{"formula": "tetragonal Al3Ru2", "sg": "I4/mmm, tetragonal", "case": "V_Al–N complex, lowest-energy Al site, N coordinated by 1 Al and 4 Ru", "xc": "r2SCAN", "remark": "not checked against measurements", "ZPE-uncorrected E_bind(N_i–vacancy) with attraction taken as positive [eV]": 0.69, "ZPE-corrected binding energy of interstitial nitrogen to the vacancy (positive for attraction) [eV]": 0.71}